Computed values

Ge9Si2C in P3m1 by MS-PBEl → cell volume per atom 21 Å³ per atom
B2 SrTe, 3 GPa by HSE06 → cell volume per atom 31 Å³ per atom